DFT results

crystal, space group, case, method, remark, result
GaN, -, "Ga-on-N antisite (Ga_N), charge +3, spin 1/2, about Cs symmetry, nucleus: Ga with 3 N at 1.89 Å, 3.38 Å from the atom with the most spin", PBEsol on HSE06 geometries, this charge is never the stable one, C_Q(⁶⁹Ga) 84.7 MHz; site spin magnetisation (Voronoi-cell integration) 0.043 electrons
InGaZnO4, P2/m, "F on O's site next to N on O's site, Ga and Zn ordered in rows, charge +1, spin 1/2, on the O site with 2 Ga and 2 Zn at a mean 2.03 Å and the O site with 3 In and 1 Zn at a mean 2.12 Å, about Cs symmetry, nucleus: Ga with 4 O at 1.87 to 2.21 Å and 1 N at 1.92 Å, 1.92 Å from the atom with the most spin, mean of 2 alike", HSE06, -, C_Q(⁶⁹Ga) 22.3 MHz; electric field gradient asymmetry parameter 0.76; site spin magnetisation (Voronoi-cell integration) -0.007 electrons; PAW-sphere s spin population of the atom -0.007 electrons; local p-channel spin population (PAW-sphere projection) -0.009 electrons; atomic d spin population ρ_d (PAW sphere) 0.004 electrons